Calculated properties

Compound & Space group & System & Theory & Remark & Result \\
\hline
Sc2Ru3Ni3C2 & P-4m2 & - & MACE-MPA-0 (machine-learned potential) & - & formation energy per atom -0.30 eV atom⁻¹ \\
MnRh2Ge & Fm-3m & on the lattice of MnCo2Ge & GGA-PBE & without LO-TO splitting & top zone-centre optical mode 322 1/cm \\
AuPdGa2 & Fm-3m & - & GGA-PBE & - & density 11.31 g cm⁻³; mean nearest-neighbour distance 2.764 Å; lattice parameter a 6.382 Å; mean distance between the palladium site and the 8 closest atoms 2.764 Å \\
SnSi4C5 & P3m1 & - & DFT-LDA & - & electron effective mass 0.33 m_0 \\
In2GaP3 & Imm2 & -2.4% uniaxial strain along [001] & r2SCAN meta-GGA & without LO-TO splitting & top zone-centre optical mode 368 1/cm \\
HgCdSeTe & P3m1 & - & Stillinger-Weber (force field) & - & lowest zone-center optical phonon frequency (negative if imaginary) 52.10 1/cm \\
HfSn2S4Se2 & - & two-dimensional structure, +2.4% biaxial strain in its plane & GGA-PBE & - & energy relative to the unstrained structure 10.66 meV per atom; average in-plane stress σ_2D (+ tensile, − compressive) 1.707 N/m \\
PbZnTe2 & R-3m & on the lattice of PbCdTe2 & WC & doubtful & N(E) within ~0.2 eV of E_F 0.170 states/eV per atom \\